DFT results

r2SCAN shifted to the HSE06 gap + spin-orbit coupling run on monoclinic PoS2 (C2/m, monoclinic) finished: α_direct at λ = 589 nm = 28 per μm
r2SCAN with HSE06 band edges run on B-type yttrium oxide, O-site N, Wyck. 2a, frac. coords. 0 0 0, most defect-favoring growth limit finished: E_form (EF at midgap) = 1.21 eV
r2SCAN + spin-orbit coupling run on Ni5Cu2Al (I4/mmm) finished: MCA constant = -0.22 MJ/m³, anisotropy energy E_ani = -0.024 meV per magnetic atom
DFT-r2SCAN run on tetragonal LaRhIrSi2 (lanthanum rhodium iridium silicide) (I-4m2, tetragonal) finished: EFG Vzz (Ir) = -7.59 ×10²¹ V/m², (Vxx − Vyy)/Vzz at the Ir site = 0.00, magnitude of CQ(Ir) = 150 MHz, highest nuclear quadrupole resonance frequency of iridium = 74.9 MHz
r2SCAN + spin-orbit coupling run on Bi2CrSe4Cl (C2/m) finished: orbital magnetic moment of bismuth with spins along [1 0 0.97] = -0.002 μB, orbital magnetic moment of chromium with spins along [1 0 0.97] = -0.009 μB, Bi orbital magnetic moment (spin quantization axis along b) = -0.009 μB
DFT-r2SCAN run on tetragonal NdBi2O4Br (P4/mmm, tetragonal) finished: h⁺ polaron eff. mass = 2.2 m0
r2SCAN + spin-orbit coupling run on orthorhombic ScSbTe3 (Pnma, orthorhombic) (remark: The undoped crystal's own electrons and holes change the coefficient by 10 μV/K or more up to 10¹⁸ per cm³ at 600 K and up to 10¹⁹ at 900 K, and the second set's often at heavier doping and lower temperature too. Those values hang on the gap, and on giving electrons and holes the same relaxation time. r2SCAN usually makes a gap too narrow. HSE06 gives these bands a gap of 0.95 eV) finished: thermopower of the undoped material at room temperature assuming DOS-proportional scattering = 57 μV/K
r2SCAN with HSE06 band edges run on CsK2Ho(PO4)2 (P-3m1), K on Ho's site, in the growth that favours it most (remark: further charges may be stable) finished: formation energy in the -1 charge state with the Fermi level at the valence band maximum = 3.54 eV, formation energy in the -2 charge state with the Fermi level at the valence band maximum = 5.86 eV
HSE06 + spin-orbit coupling run on orthorhombic copper(III) oxide (Fdd2, orthorhombic), free holes (remark: The holes are so heavy that they may hop rather than move in bands, which the calculation assumes) finished: thermoelectric power (TEP) at 900 K with doping of 1e+18 per cubic centimetre = 814 μV/K, thermoelectric power (TEP) at 900 K with doping of 1e+19 per cubic centimetre = 690 μV/K, thermoelectric power (TEP) at 900 K with doping of 1e+20 per cubic centimetre = 492 μV/K, thermoelectric power (TEP) at 900 K with doping of 1e+21 per cubic centimetre = 293 μV/K
HSE06 + spin-orbit coupling run on BaNiN3 (C2/m) finished: undoped electrical conductivity over relaxation time along the best-conducting direction at 900 K = 0.00056 ×10¹⁸ per Ω m s, undoped σ/τ along the second-best conducting axis at 900 K = 0.00037 ×10¹⁸ per Ω m s, undoped conductivity-to-relaxation-time ratio in the third most conductive principal direction at 900 K = 0.00028 ×10¹⁸ per Ω m s
r2SCAN + spin-orbit coupling run on tetragonal Cr-Pd-Sn compound CrPd14Sn (P4/mmm, tetragonal) finished: orbital moment per Cr atom (M ∥ c) = 0.026 μB, μ_orb of Cr (spins ∥ a) = 0.034 μB
DFT-r2SCAN run on monoclinic MgBeS2 (magnesium beryllium sulfide) (Cm, monoclinic) finished: refractive index n for polarisation along θ = 55° from z, φ = 0° from x = 2.082, refractive index n for polarisation along θ = 35° from z, φ = 180° from x = 2.089
DFT-HSE06 run on a-O0.6Zn0.2Sn0.2, Sn-site Mn, average over sites (remark: this method failed its lab check; a learned potential made the glass; often metastable) finished: transition level ε(−1/−2) measured from the VBM = 3.17 eV, transition level ε(−1/−2) measured down from the CBM = -0.67 eV
DFT-r2SCAN run on hexagonal Sc-Mg-Pt-Au compound Sc3Mg3Pt2Au (P-62m, hexagonal) finished: EFG Vzz (Pt) = 9.60 ×10²¹ V/m², (Vxx − Vyy)/Vzz at the Pt site = 0.00, EFG Vzz (Au) = 13.7 ×10²¹ V/m², (Vxx − Vyy)/Vzz at the Au site = 0.00
r2SCAN with HSE06's shift run on a-Ge0.47As0.15Te0.38 (remark: a learned potential made the glass; this method failed a lab check: Tauc gap, between like materials) finished: calculated Tauc gap = 0.385 eV
r2SCAN + spin-orbit coupling run on trigonal Ti-Fe-Ga compound Ti2Fe4Ga3 (P-3m1, trigonal) finished: orbital magnetic moment of titanium with spins along [−0.08 −0.15 1] = -0.001 μB, orbital magnetic moment of titanium with spins along [0.50 1 0.03] = -0.008 μB
r2SCAN+rVV10 with HSE06 band edges run on 1T-TaS2/PbI2 monolayer (remark: this method failed a lab check: a barrier's change between two contacts, against spectra) finished: Ec − EF at the interface = 0.921 eV
DFT-r2SCAN run on hexagonal Ti-Pt-Au-Al compound Ti2PtAuAl2 (P-6m2, hexagonal), 197Au Mössbauer resonance finished: ΔEQ(Au) = 2.42 mm/s, EFG Vzz (Au) = 22.8 ×10²¹ V/m², (Vxx − Vyy)/Vzz at the Au site = 0.00
DFT-HSE06 run on triclinic TlCoFe2Cl8 (thallium cobalt iron chloride) (P-1, triclinic) finished: calculated band gap Eg = 0.56 eV
DFT-r2SCAN run on orthorhombic Nb-V-Pt compound NbVPt2 (Cmmm, orthorhombic) finished: (Vxx − Vyy)/Vzz at the Nb site = 0.55, (Vxx − Vyy)/Vzz at the V site = 0.04
DFT-r2SCAN run on tetragonal CaIr2GeSi (I4mm, tetragonal), 193Ir Mössbauer resonance finished: ΔEQ(Ir) = -0.90 mm/s, EFG Vzz (Ir) = -5.44 ×10²¹ V/m², (Vxx − Vyy)/Vzz at the Ir site = 0.70
HSE06 + spin-orbit coupling run on In0.0625Al0.25Ga0.6875N–InAlN (In fraction 0.3125) heterointerface on a (0001) GaN substrate (remark: the electron barrier from the first layer into the second missed its lab check) finished: calculated energy gap of In0.3125Al0.6875N = 3.204 eV
r2SCAN+rVV10 shifted to the HSE06 gap run on trigonal Ce2H2BrCl3 (P3m1, trigonal) finished: ordinary index no at 589 nm (E ⊥ c) = 1.89, index of refraction for c-polarized light (589 nm) = 1.77
r2SCAN + spin-orbit coupling run on orthorhombic ScFe10Si2 (scandium iron silicide) (Immm, orthorhombic) finished: Sc orbital magnetic moment (spin quantization axis along b) = -0.007 μB, Si orbital magnetic moment (spin quantization axis along b) = -0.001 μB, μ_orb of Sc (spins ∥ a) = -0.008 μB, μ_orb of Si (spins ∥ a) = -0.002 μB
r2SCAN + spin-orbit coupling run on MnNiCu2 (I-4m2) finished: MCA constant = 0.094 MJ/m³, anisotropy energy E_ani = 0.014 meV per magnetic atom, magnetocrystalline anisotropy field μ₀H_A = 0.22 T, κ (magnetic hardness) = 0.32, upper limit of the energy product = 150 kJ/m³
DFT-r2SCAN run on monoclinic TlHgO(PO4) (C2/c, monoclinic) finished: EFG Vzz (Tl) = -41.6 ×10²¹ V/m², EFG Vzz (Hg) = -41.3 ×10²¹ V/m², (Vxx − Vyy)/Vzz at the Hg site = 0.75, magnitude of CQ(Hg) = 386 MHz, highest nuclear quadrupole resonance frequency of mercury = 210 MHz
r2SCAN + spin-orbit coupling run on tetragonal Ti-Nb-Pd compound TiNbPd6 (P4/mmm, tetragonal) finished: MCA constant = 0.31 MJ/m³, anisotropy energy E_ani = 0.12 meV per magnetic atom
DFT-r2SCAN run on tetragonal Sc2Pt3AuSi4 (scandium platinum gold silicide) (P-4m2, tetragonal) finished: EFG Vzz (Au) = -4.26 ×10²¹ V/m², (Vxx − Vyy)/Vzz at the Au site = 0.00
r2SCAN+rVV10 run on monoclinic Cs3NpPu2Se6 (cesium neptunium plutonium selenide) (C2/m, monoclinic) finished: calculated band gap Eg = 0.67 eV
r2SCAN+rVV10 run on tetragonal AuInI4 (gold indium iodide) (I-4, tetragonal) finished: EFG Vzz (Au) = 0.48 ×10²¹ V/m², (Vxx − Vyy)/Vzz at the Au site = 0.00, magnitude of CQ(Au) = 6.30 MHz, highest nuclear quadrupole resonance frequency of gold = 3.15 MHz
DFT-r2SCAN run on trigonal Sr3Mn2RuO9 (strontium manganese ruthenium oxide) (P-3m1, trigonal) finished: magnetic ordering (Curie) temperature = 449 K, mean-field ordering temperature = 564 K, Curie–Weiss temperature = 120 K, magnon bandwidth W = 151 meV, spin-wave stiffness coefficient = 811 meV Å², A_exch = 7.4 pJ/m
r2SCAN with HSE06 band edges run on monoclinic KHfS2F (P21/m, monoclinic), S self-interstitial, at the defect's most favorable μ limit finished: formation energy in the +4 charge state with the Fermi level at the valence band maximum = 0.65 eV, formation energy in the +3 charge state with the Fermi level at the valence band maximum = 0.25 eV, formation energy in the +1 charge state with the Fermi level at the valence band maximum = 0.65 eV, formation energy in the 0 charge state with the Fermi level at the valence band maximum = 0.77 eV